Calculated properties

According to vdW-DF3-opt1, Ta₃TiW₄ (space group P4/mmm) has an electronic DOS in a window of about ±0.2 eV centered on the Fermi energy of 0.946 states/eV per atom.

According to DFT-r2SCAN, Sc2OSeF2 (space group R-3m) has a formation energy per atom of -3.4 eV/atom.